DFT results

[PET-OMAD-S (machine-learned potential)] TiNb2Mo in #225: ΔEf = -0.06 eV atom⁻¹
[DFT (PBEsol)] Zr6RuAlC4 in #187: ΔEf = -0.74 eV atom⁻¹